Simulation summary

gallium niobate (No. 82) was studied in r2SCAN+rVV10, where its mean Bader charge on gallium atoms equals 2.04 e, its mean Bader charge on niobium atoms equals 2.80 e and its mean Bader charge on oxygen atoms equals -1.21 e.

Mg₄Se₃S (No. 31) was studied in r2SCAN+rVV10, where its mean Bader charge on magnesium atoms equals 1.66 e, its mean Bader charge on selenium atoms equals -1.65 e and its mean Bader charge on sulfur atoms equals -1.69 e.

Within r2SCAN+U, U₃Tl₂SbO₁₂ (No. 12) is found to have a mean Bader charge on thallium atoms of 0.83 e, a mean Bader charge on uranium atoms of 3.02 e, a mean Bader charge on antimony atoms of 3.11 e and a mean Bader charge on oxygen atoms of -1.15 e.

Within r2SCAN, NbMgSc₂ (No. 123) is found to have a mean Bader charge on scandium atoms of 1.07 e, a mean Bader charge on magnesium atoms of -0.51 e and a mean Bader charge on niobium atoms of -1.62 e.

Within r2SCAN, La4RhIr2 (C2/m) is found to have a mean Bader charge on lanthanum atoms of 1.26 e, a mean Bader charge on rhodium atoms of -1.34 e and a mean Bader charge on iridium atoms of -1.84 e.

Within r2SCAN, SrCaTiO4 (I4mm) is found to have a mean Bader charge on strontium atoms of 1.59 e, a mean Bader charge on calcium atoms of 1.60 e, a mean Bader charge on titanium atoms of 2.32 e and a mean Bader charge on oxygen atoms of -1.38 e.

Within r2SCAN, Mg2Ir5GeB2 (P4/mbm) is found to have a mean Bader charge on magnesium atoms of 1.67 e, a mean Bader charge on iridium atoms of -0.83 e, a mean Bader charge on germanium atoms of 0.56 e and a mean Bader charge on boron atoms of 0.13 e.

PuAgCsS₃ (No. 63) was studied in r2SCAN+rVV10, where its mean Bader charge on cesium atoms equals 0.81 e, its mean Bader charge on silver atoms equals 0.30 e, its mean Bader charge on plutonium atoms equals 1.93 e and its mean Bader charge on sulfur atoms equals -1.01 e.

Within r2SCAN, Pd₄La₈O₂₁ (No. 185) is found to have a mean Bader charge on lanthanum atoms of 2.17 e, a mean Bader charge on palladium atoms of 1.49 e and a mean Bader charge on oxygen atoms of -1.11 e.

Ga₂Sc (No. 141) was studied in r2SCAN, where its mean Bader charge on scandium atoms equals 1.40 e and its mean Bader charge on gallium atoms equals -0.70 e.

PtSrAsO₆ (No. 149) was studied in r2SCAN, where its mean Bader charge on strontium atoms equals 1.72 e, its mean Bader charge on platinum atoms equals 1.80 e, its mean Bader charge on arsenic atoms equals 2.83 e and its mean Bader charge on oxygen atoms equals -1.06 e.

Within r2SCAN+rVV10, Cs₂Te₂ (No. 189) is found to have a mean Bader charge on cesium atoms of 0.76 e and a mean Bader charge on tellurium atoms of -0.76 e.

C₉H₁₁MnN₉O₂ (No. 15) was studied in r2SCAN+rVV10, where its mean Bader charge on manganese atoms equals 1.52 e, its mean Bader charge on carbon atoms equals 0.26 e, its mean Bader charge on oxygen atoms equals -0.76 e, its mean Bader charge on nitrogen atoms equals -0.48 e and its mean Bader charge on hydrogen atoms equals 0.17 e.

Tl2ZrI4Br2 (C2/m) was studied in r2SCAN+rVV10, where its mean Bader charge on thallium atoms equals 0.70 e, its mean Bader charge on zirconium atoms equals 2.12 e, its mean Bader charge on iodine atoms equals -0.56 e and its mean Bader charge on bromine atoms equals -0.64 e.

Within r2SCAN+rVV10, C₁₄H₁₂CdN₆O₂S₂ (No. 14) is found to have a mean Bader charge on cadmium atoms of 1.26 e, a mean Bader charge on carbon atoms of 0.44 e, a mean Bader charge on oxygen atoms of -1.26 e, a mean Bader charge on nitrogen atoms of -1.35 e, a mean Bader charge on hydrogen atoms of 0.24 e and a mean Bader charge on sulfur atoms of 0.14 e.

Os₂OF₈ (No. 12) was studied in r2SCAN+rVV10, where its mean Bader charge on osmium atoms equals 2.65 e, its mean Bader charge on oxygen atoms equals -0.83 e and its mean Bader charge on fluorine atoms equals -0.56 e.

Within r2SCAN, GaAuBa (No. 198) is found to have a mean Bader charge on barium atoms of 1.26 e, a mean Bader charge on gold atoms of -1.28 e and a mean Bader charge on gallium atoms of 0.02 e.

yttrium oxyfluoride (No. 14) was studied in r2SCAN, where its mean Bader charge on yttrium atoms equals 2.28 e, its mean Bader charge on oxygen atoms equals -1.44 e and its mean Bader charge on fluorine atoms equals -0.84 e.

AgCoLa₂N (No. 123) was studied in r2SCAN, where its mean Bader charge on lanthanum atoms equals 1.44 e, its mean Bader charge on cobalt atoms equals -0.04 e, its mean Bader charge on silver atoms equals -1.23 e and its mean Bader charge on nitrogen atoms equals -1.60 e.

Within r2SCAN, Al₃AuY (No. 107) is found to have a mean Bader charge on yttrium atoms of 1.67 e, a mean Bader charge on gold atoms of -3.30 e and a mean Bader charge on aluminum atoms of 0.54 e.

Within r2SCAN+U, CuMgSe₂O₈ (No. 14) is found to have a mean Bader charge on copper atoms of 1.34 e, a mean Bader charge on magnesium atoms of 1.79 e, a mean Bader charge on selenium atoms of 3.02 e and a mean Bader charge on oxygen atoms of -1.15 e.

Sn₂CuS₄ (No. 227) was studied in r2SCAN, where its mean Bader charge on copper atoms equals 0.61 e, its mean Bader charge on tin atoms equals 1.48 e and its mean Bader charge on sulfur atoms equals -0.89 e.

Within r2SCAN+rVV10, Laves phase Bi₂Rb is found to have a mean Bader charge on rubidium atoms of 0.72 e and a mean Bader charge on bismuth atoms of -0.36 e.

Within r2SCAN, SrMgAgAu2 (I-4m2) is found to have a mean Bader charge on strontium atoms of 1.44 e, a mean Bader charge on magnesium atoms of 1.53 e, a mean Bader charge on silver atoms of -0.44 e and a mean Bader charge on gold atoms of -1.26 e.